Task: estimate the r2SCAN+rVV10 result for a surface In atom (bonded to 3 P, and to Ru of the adsorbate; 0.2 Å below the adsorbate-free surface's top heavy atom) beside reacted RuO4 (split into O3Ru (on In and P) and O (on In and P)) on clean InP(110) slab (at a coverage of 0.68/nm²) (remark: other products may be lower).
Answer: shortest In–P bond length 2.57 Å, length of the longest indium–phosphorus bond 2.65 Å and d(In–Ru_ads) 2.81 Å